Simulation summary

When the second transition state in the aqueous cleavage of the Hf-O bond of Hf(OH)F2-OHf(OH)3 (a cluster model of HfO2) by F⁻ (3 further explicit waters, etchant at 1 mol/L, a path on which the metal first binds the new group; at this point: Hf-O breaks) is calculated with ωB97M-V/SMD//B3LYP-D4, the Hf–O(leaving group) Wiberg bond index is 0.05, the intrinsic atomic orbital (IAO) charge on the Hf center is 1.88 e and the q_IAO(leaving O) is -0.90 e.